Computed values

We ran PBEsol on rescaled r²SCAN geometries on the substitutional Al-Cl pair (both on Cu sites) in Cu (copper) (Fm-3m) (supercell size 108 sites, actual separation 5.10 Å, lattice-site separation 5.05 Å, 1 shared neighboring host atom) (remark: the same calculation in r2SCAN missed its lab check on indium's pairs in Cu and Ag) and found that its binding energy (positive for attraction) is 0.013 eV.